Computed values

formula	symmetry	case	theory	remark	total magnetic moment per cell [Bohr magnetons]	maximum local spin moment [Bohr magnetons]
tetragonal SrMoO4	-	Ag at the Mo position (Ag_Mo), 1 in every 4 substituted	HLE17	-	3	0.766
BaP3	C2/m	Sn at the P position (Sn_P) (3-fold site), 1 in every 24 substituted	HSE	doubtful	0.500	0.055